Simulation summary

Within r2SCAN, the (101) surface of CaV2Ga4 (I4/mmm) (12.1 Å film) is found to have a near-Fermi-level density of states (DOS, window half-width ≈ 0.2 eV) of 0.611 states/eV per atom. Within HSE06, the (110) facet of Sr2AgZn (P4/mmm, no. 123) (5.4 Å film) is found to have a near-Fermi-level density of states (DOS, window half-width ≈ 0.2 eV) of 0.830 states/eV per atom.